Calculated properties

Q: What does PBE give for cubic barium metaplumbate (Pm-3m, No. 221)?
A: The arithmetic mean of the Voigt and Reuss shear moduli is 63.45 GPa, the isotropic Young's modulus in the Voigt–Reuss–Hill (VRH) scheme is 154.9 GPa, the elastic constant C11 is 196.2 GPa, the elastic constant C12 is 40.43 GPa, the elastic constant C44 is 55.30 GPa and the isotropic Poisson ratio (VRH) is 0.221.